First-principles data

| Formula | Case | Functional | Remark | Result |
|---|---|---|---|---|
| interstitial O in amorphous In-Ga-Zn oxide (In:Ga:Zn = 3:2:1) | at a site where it rests at charge 0 as a peroxide ion, with O bonded to Ga at 1.86 Å, In at 2.18 Å, and O bonded to Ga at 2.16 Å, In at 2.17 Å | HISS | a learned potential made the glass; not checked against measurements, and a related check on crystals missed; a single hole may be bound too weakly; one site in one model; includes a lasting rearrangement of the glass | charge-state transition level (−/0) under the CBM 0.54 eV; charge-state transition level (2−/−) under the CBM 1.50 eV; acceptor ionization energy (−/0) 2.78 eV; charge-state transition level (2−/−) referenced to the VBM 1.82 eV |
| the gas-phase dissociative electron attachment e⁻ + TeI3 → TeI2 + I⁻ | - | r2SCAN-D4//ωB97X-D3(BJ) | not checked against measurements | E_th (thermochemical, 0 K) -2.09 eV |